Simulation summary

IrAl3 (space group P42/mnm), (100) surface, 16.3 Å film by HSE06 hybrid DFT (remark: doubtful: it includes the strain energy of another functional's geometry) => surface energy γ 2.08 J m-2
BaFeP (space group P4/nmm), (100) surface, film thickness 17.1 Å by r2SCAN meta-GGA => density of states within about 0.2 eV of the Fermi energy 0.786 states/eV per atom
ordered Hf0.5Zr0.5GeO4 (space group Pm), neutral antisite germanium on the hafnium sublattice (GeHf), simulation box of 48 atoms by GW (G0W0 from PBEsol) => calculated widest DOS gap near the Fermi level EF 3.695 eV, calculated occupied-unoccupied gap 3.695 eV
Pt5PdTe4S8 (space group P1) by BEEF-vdW (remark: doubtful: it includes the strain energy of another functional's geometry) => energy of mixing ΔE_mix (reference states: Pt5PdS12 and Pt5PdTe12, both in space group C2/m) 38.30 meV atom⁻¹
La2Ag2SiSn (space group P3m1), (11-20) surface, 9.3 Å film by WC (remark: doubtful: it includes the strain energy of another functional's geometry) => surface energy γ 1.13 J m-2
Sr2Ir4GeSb3 (space group P-4m2), neutral antisite germanium on the iridium sublattice (GeIr) (site 3 of 3), 30-atom supercell, referenced to the pure elements by SOGGA (remark: doubtful: it includes the strain energy of another functional's geometry) => energy of formation 0.58 eV
Ti2VCN2 (space group I4/mmm), molybdenum-on-vanadium substitution (Mo_V), substituted fraction x = 1/5 by DFT (PBEsol) => energy of substitution 1.19 eV
CsMg3CdAs3 (space group Pmm2), neutral antisite magnesium on the cadmium sublattice (MgCd), 32-atom supercell, referenced to the pure elements by DFT (PBEsol) => energy of formation -0.76 eV
Ti3WZn2 (space group P4/mmm), gold-on-zinc substitution (AuZn), substituted fraction x = 1/8 by HSE06 hybrid DFT => energy of substitution -0.47 eV
V4C2Si (space group Cmcm), germanium-on-silicon substitution (Ge_Si), substituted fraction x = 1/6 by HSE06 hybrid DFT => density of states within about 0.4 eV of the Fermi energy 0.410 states/eV per atom
Y3PdAg2 (space group P-3m1), (11-20) surface, film thickness 5.0 Å by HSE06 hybrid DFT (remark: doubtful) => density of states within about 0.2 eV of the Fermi energy 0.807 states/eV per atom
ZrNbRuC (space group P-6m2), (11-20) surface, film thickness 7.8 Å by r2SCAN meta-GGA => avg. NN distance rNN 2.271 angstrom, slab thickness between the outermost nuclei 6.470 angstrom, shortest interatomic contact 2.111 angstrom
SrMnF6 (space group R-3m), (11-20) surface, 3.6 Å film by HSE06 hybrid DFT => magnetic moment 0.38 μ_B/atom
ordered MoS0.5Se1.5 (space group Pmn21) by rVV10 => formation enthalpy -0.69 eV/atom
Ca2AuBi (space group Fm-3m), (110) surface, film thickness 5.3 Å by r2SCAN meta-GGA => avg. NN distance rNN 3.058 angstrom, slab thickness between the outermost nuclei 3.019 angstrom, shortest interatomic contact 2.979 angstrom
cubic aluminium phosphide, tungsten-on-aluminum substitution (WAl), substituted fraction x = 1/27 by DFT (PBEsol) (remark: doubtful) => energy of substitution 3.72 eV
La2Au (space group Pnma) by PET-OMAD-S (machine-learned potential) => mean atomic volume 28.8 Å³ per atom
Nb8CN4 (space group P4/mmm), silicon-on-carbon substitution (SiC), substituted fraction x = 1/4 by HSE06 hybrid DFT => density of states within about 0.4 eV of the Fermi energy 0.504 states/eV per atom
La6Sc3Pd2Ir10Sb9 (space group P2), two solute atoms far from each other by PET-OMat-S (machine-learned potential) => E_int of the pair (< 0 for attraction) 0.093 eV
MnSeF (space group P3m1), 2D slab, 3-layer-thick film by r²SCAN+rVV10 => magnetic moment 1.33 μ_B/atom
AgIn2Te3I (space group Cm), (010) surface, film thickness 4.4 Å by DFT (PBEsol) => calculated band gap 1.28 eV
Zr3ZnN (space group Cmcm), (110) surface, film thickness 6.4 Å by HSE06 hybrid DFT => density of states within about 0.2 eV of the Fermi energy 0.765 states/eV per atom
chalcopyrite BeGeAs2 by WC (remark: doubtful: it includes the strain energy of another functional's geometry) => formation enthalpy -0.16 eV/atom
Y2Pt3CuGe4 (space group P-4m2) by BEEF-vdW => density of states within about 0.4 eV of the Fermi energy 0.425 states/eV per atom